Calculated properties

crystal; space group; functional; result
HoB2C2; P4/mbm; r²SCAN; "shear elastic modulus 135 GPa; Young's modulus of elasticity 328 GPa; Poisson ratio (ν) 0.21; mass density 6.99 g cm⁻³; bulk modulus (K) 168 GPa; A^U 0.95"
SnSbSe2; P21/m; r2SCAN+rVV10; "C11 39.4 GPa; C12 24.4 GPa; C13 16.8 GPa; C22 55.1 GPa; C23 15.3 GPa; C33 45.9 GPa"
IrBa2O6; Fm-3m; HSE06; calculated band gap 0.00 eV
In3Pd4Ti2; C2/m; r²SCAN; "C44 28.6 GPa; C55 16.1 GPa; C66 50.4 GPa; C15 2.6 GPa; C25 -8.4 GPa; C35 -15.2 GPa"
Cu3Pt4Ni2; C2/m; r²SCAN; "log-log slope of magnetic moment versus volume 1.00; bulk modulus (K) 210 GPa"
Sn5PdCa3; P-62m; r²SCAN; "magnitude of the Pd quadrupole coupling constant 10.1 MHz; highest Pd NQR frequency 3.03 MHz"
PtErF7; P21/c; r²SCAN; E(VB) − E(VB−1) 0.00 eV
CdRb2PH; P21/m; r2SCAN+rVV10; "average volume of rubidium atoms by Bader partitioning 30.6 Å3; average volume of cadmium atoms by Bader partitioning 25.4 Å3; average volume of phosphorus atoms by Bader partitioning 41.0 Å3; average volume of hydrogen atoms by Bader partitioning 15.2 Å3"
Ga12PdCa2; P4/mmm; r²SCAN; "avg. Bader charge (Ca) 1.38 e; avg. Bader charge (Pd) -0.97 e; avg. Bader charge (Ga) -0.15 e"
NiMg3O4; Pm-3m; r2SCAN+U; "Vzz(Mg) -0.105 ×10²¹ V/m²; EFG asymmetry parameter η at the Mg site 0.00; magnitude of the Mg quadrupole coupling constant 0.506 MHz; highest Mg NQR frequency 0.152 MHz; Vzz(Ni) 0.00 ×10²¹ V/m²"
Zr2Co2Cu; Immm; r²SCAN; total magnetic moment per atom 0.00 μB per atom
Mn2Ba2PO3F7; P21/c; r2SCAN+U; "C11 115 GPa; C12 40.9 GPa; C13 50.6 GPa; C22 88.7 GPa; C23 37.9 GPa; C33 69.5 GPa"
La5Au2O2; Fmmm; r2SCAN+rVV10; density of states at the Fermi level with spin-orbit coupling 0.59 per eV per atom
SnBiLiTe3; P3m1; r2SCAN+rVV10 shifted to the HSE06 gap; "calculated offset of the absorption onset above the band gap 0.24 eV; direct absorption edge (α = 10 μm⁻¹) 1.29 eV; direct-transition absorption coefficient α(589 nm) 47 per μm; ideal solar cell efficiency for a 0.5 μm thick absorber with direct absorption only 23.1 %"
C2H8N4O4S2; P-1; r2SCAN+rVV10; E(VB) − E(VB−1) 0.24 eV
NpNa4Sb3Te8; R-3m; r2SCAN+rVV10; "average volume of sodium atoms by Bader partitioning 10.2 Å3; average volume of neptunium atoms by Bader partitioning 23.6 Å3; average volume of antimony atoms by Bader partitioning 25.2 Å3; average volume of tellurium atoms by Bader partitioning 45.6 Å3"